* monoclinic ZrO2 (P21/c), interstitial N, with the pure elements as reservoirs: hybrid DFT (HSE06) (remark: a lower state may be missing; not checked against measurements) energy of defect formation with the Fermi level at the gap centre 4.52 eV, energetically most favorable charge state, Fermi level halfway between VBM and CBM -1 e, E_f(q = +3, E_F = E_VBM) -1.36 eV, E_f(q = +2, E_F = E_VBM) -0.13 eV, E_f(q = +1, E_F = E_VBM) 2.02 eV, E_f(q = -1, E_F = E_VBM) 7.15 eV
* reaction TiBr2* + H* → TiBr* + HBr* on Al-terminated γ-TiAl(110): RPBE//rev-vdW-DF2 (remark: this method puts whole depositions too far uphill; may include the slab's own magnetism) ΔE of reaction with adsorbates at infinite separation 2.21 eV
* Ru(0001) surface with a monolayer of hydrogen adsorbed at fcc hollow sites, N atom (bonded to 2 H and N, and to Ru of the surface) of intact adsorbed N2H4, adsorption density 0.99 nm⁻²: r²SCAN ΔSCF on r²SCAN+rVV10 geometries (remark: not checked against measurements) N 1s CLS (reference: N bonded to 2 H and N in N2H4 gas, adsorbate-free surface WF added) -0.62 eV, initial-state term of ΔE_B(N 1s) relative to N bonded to 2 H and N in gaseous N2H4 (adsorbate-free work function φ added to the surface E_B) 2.84 eV, N 1s final-state shift vs. N bonded to 2 H and one N in gas-phase N2H4 after addition of the adsorbate-free substrate's work function -3.46 eV
* homogeneous gas-phase ligand metathesis TaCl5 + SiH3N(CH3)2 → Ta(N(CH3)2)Cl4 + SiH3Cl: PW6B95-D3(BJ)//ωB97X-D3(BJ) (remark: not checked against measurements) Δ_rH(298 K) -35.2 kJ/mol
* two-atom system of uncharged K and Ba in free space, lowest-lying state found, central collision (b = 0), energy in the centre-of-mass frame: scalar-relativistic Hartree-Fock (remark: not checked against measurements) r_min at 1000 eV 0.608 angstrom, r_min at 3000 eV 0.4164 angstrom
* freestanding (111)-oriented monoclinic Hf0.5Zr0.5O2 (P21/c) thin film with a thickness of 5 cation layers, hafnium and zirconium occupying alternate planes, 6 H2O added to each face of the 49 Å² cell: r²SCAN+rVV10 (remark: not checked against measurements; some molecules are loosely bound and turn easily; sensitive to the arrangement of H) avg. O bond length (O CN = 3, higher-E_vac side) 2.11 angstrom, mean atoms-in-molecules (AIM) charge per O atom bonded to 3 cations at the face whose vacuum level lies higher -1.31 e, avg. O bond length (O CN = 4, higher-E_vac side) 2.18 angstrom, mean atoms-in-molecules (AIM) charge per O atom bonded to 4 cations at the face whose vacuum level lies higher -1.35 e, average bond length d of OH with 1 cation neighbor on the higher-vacuum-level side 2.16 angstrom, average partial charge (Bader) on OH attached to 1 cation on the face where the vacuum level is higher -0.69 e
* amorphous MoO3 with 4.1 × 10¹⁴ OH/cm² (model of Mo native oxide), reaction Hf(NMe2)4 → Hf(NMe2)3* + NMe2* (Hf(NMe2)4 = tetrakis(dimethylamido)hafnium) at a full inhibitor layer of ethanol (bound by EtOH + OH* → C2H5O* + H2O; 3.4 per nm²), less one molecule per cell,, 1.46 nm² periodic slab, gas held at 10 Pa: transition-state theory on optB88-vdW//r²SCAN+rVV10 (remark: not checked against measurements; a structure isn't fully relaxed; from a constrained structure, not a true saddle; one patch of a glass that a learned potential made; other bonds change too; the product can fall back, so it assumes a further step that takes 1 s; with estimated vibrations) log10 of the net turnover frequency in s⁻¹ at 150 °C, neglecting competing reactions 1.2, log10 of the net turnover frequency in s⁻¹ at 250 °C, neglecting competing reactions 1.1, log10 of the net turnover frequency in s⁻¹ at 350 °C, neglecting competing reactions 1.0
* amorphous In-Zn-O with In:Zn = 1:3, Zn atom (bonded to 4 O; 2.92 Å from the defect) at an O vacancy (charge +2; the missing O was bonded to 2 In and 1 Zn; nearest metals In at 2.3 Å, Zn at 2.3 Å, In at 2.7 Å, Zn at 2.8 Å and Zn at 2.9 Å): HSE06 on r²SCAN geometries (remark: such values missed their lab check; a learned potential made the glass) QCC C_Q for Zn-67 -24.2 MHz
* two-atom system of uncharged Ti and Te in free space, lowest potential curve found, separated-atom asymptote set to zero: scalar-relativistic r²SCAN (remark: not checked against measurements; r2SCAN's free Ti atom has a configuration that isn't the lowest in CCSD(T)) interaction energy at a separation of 1.6 Å 13.85 eV, interaction energy at a separation of 1.8 Å 3.682 eV, interaction energy at a separation of 2 Å -1.128 eV, interaction energy at a separation of 2.2 Å -3.129 eV
* Al0.75Sc0.25N (wurtzite), O content 6.25% of anion sites, compensating cation vacancies 2.08% of cation sites, single-domain (0001) epitaxial film, +3% biaxial strain, alloy modeled by one Al35Sc12N45O3 SQS: DFT (LDA) (remark: not checked against measurements) C11 285 GPa, C12 127 GPa, C13 124 GPa, C33 148 GPa, C44 116 GPa
* non-polar orthorhombic (Pbcn) Hf0.5Zr0.5O2 with Te on 12.5% of the cation sites, stress-free, one quasi-random Hf14Zr14Te4O64 cell: r²SCAN+rVV10 (remark: not checked against measurements) ΔE relative to the polar Pca2_1 phase 84.2 meV per formula unit
* ion-pair production in the gas phase (e + SnHF → SnH⁺ + F⁻ + e): B2GP-PLYP-D3(BJ)//ωB97X-D3(BJ) (remark: not checked against measurements) thermodynamic energy threshold E_thr at 0 K 8.82 eV
* CH3NC(CH3)NC adsorbed on Ni(111): rev-vdW-DF2 sum of net atomic Bader charges over the adsorbate -0.50 e, adsorption-induced work function change at a coverage of one adsorbate per 0.85 nm² -1.10 eV, ω_max of the adsorbate (harmonic) 3068 1/cm
* CN adlayer on Al-terminated Al3Ti(110), lateral cell area: 1.4 nm²: RPBE//rev-vdW-DF2 (remark: not checked against measurements) mean energy of formation per adspecies at a surface density of 0.7 nm⁻², relative to CH4(g), NH3(g) and H2(g) 2.72 eV
* the aqueous equilibrium [Al(C5H7O2)(H2O)4]²⁺ ⇌ [Al(C5H7O2)(OH)(H2O)3]⁺ + H⁺, ligand, in any protonation state: acetylacetonate: PBE0-D3(BJ)/SMD//B3LYP-D4 with no outer waters and a literature proton hydration energy (remark: the same calculation in ωB97M-V/SMD missed its lab check; the method's mean absolute error on like measurements is 4.1 log units) pK_a at 25 °C 2.7
* bare Cu(111), surface Cu atom (bonded to 9 Cu, and to C and Fe of the adsorbate; level with the adsorbate-free surface's top heavy atom; one of 2 alike) beside reacted Fe(CO)5 (split into C4FeO4 (on Cu) and CO (on Cu)), coverage 1.14 per nm²: r²SCAN+rVV10 (remark: other products may be lower) minimum Cu–Cu bond length 2.50 angstrom, maximum bond distance r_max(Cu–Cu) 2.59 angstrom, Cu–C bond length to the adsorbate 2.11 angstrom, Cu–Fe bond length to the adsorbate 2.49 angstrom
* tin at a Σ5 coincidence-site-lattice symmetric tilt boundary in fcc Rh, (210) plane and [001] tilt axis, 1.24 solute atoms/nm²: DFT-PBEsol (remark: the same calculation in r2SCAN missed its lab check) min. E_seg, E(most stable segregation site) − E(most stable site in bulk Rh) -0.69 eV
* elementary step H2(ads) + F(ads) → HF(ads) + H(ads) on Ir(211): RPBE//rev-vdW-DF2 (remark: not checked against measurements) ΔE of reaction with adsorbates at infinite separation -0.58 eV
* bare W(110), reaction benzotriazole → C6H4N3* + H* (by C-H scission), 1.13 nm² cell, gas at 10 Pa: transition-state theory on r²SCAN+rVV10 (remark: this method missed its lab check on sticking probabilities; with estimated vibrations) Arrhenius parameter E_a for the rate constant from the adsorbed state at 250 °C 0.62 eV, log10(ν / s⁻¹) of the reaction out of the adsorbed state at 250 °C 13.3, log10 k_fwd (k_fwd in s⁻¹, adsorbed reactant) at 250 °C 7.3, log10 of the reverse rate constant in s⁻¹ at 250 °C 2.3, lg of the reactive collision probability at the surface at 250 °C 0.0
* NaCl-type ZnO with Mg substituting 25% of the cations, fully relaxed, single Zn36Mg12O48 SQS: DFT (LDA) (remark: not checked against measurements) a 4.200 angstrom
* wurtzite Al0.75Sc0.25N with La on 4.17% of the cation sites, stress-free, one quasi-random Al34Sc12La2N48 cell: r²SCAN+rVV10 (remark: this method missed its lab check) ordinary component of the high-frequency dielectric tensor, E ⊥ c 5.05, out-of-plane optical dielectric constant (parallel to c) 5.19
* F-atom loss on electron ionization of gaseous HfF3(NH2) (products: HfF2(NH2)⁺ + F + 2 e⁻): B2GP-PLYP-D3(BJ)//ωB97X-D3(BJ) (remark: not checked against measurements) thermodynamic energy threshold E_thr at 0 K 14.09 eV
* Mg3Co2Ga7 (C2/c, no. 15), r2SCAN-relaxed structure, a < c < b: hybrid DFT (HSE06) average carrier speed at the Fermi level 5.58 ×10⁵ m/s
* the reaction MoHCp(CO)3(g) + 5 H2O2(g) → Mo(s) + 5 CO2(g) + 3 CO(g) + 8 H2(g): ωB97M-V with measured sublimation enthalpies (remark: this method missed its lab check) ΔH_rxn(298 K) -13.31 eV